Calculated properties

With DFT-PBEsol, we obtain for MnRhNiGa (space group Pmmm) a bulk modulus K of 192 GPa.

Calculations on CaPdSn<sub>4</sub> (space group No. 63) with PET-OMat-S (machine-learned potential) yield a bulk modulus K of 53 GPa.